crystal & space group & functional & density [g/cm³] & energy above competing phases [meV/atom] & cohesive energy [eV/atom] \\
\hline
NaLiB$_2$O$_4$ & I$\bar{4}$ & r2SCAN+rVV10 & 3.07 & 69 & 5.81 \\